Simulation summary

- Pd2InF8 in C2/m, -1% uniaxial strain along [010]: HISS cell volume per atom 13.9 Å3/atom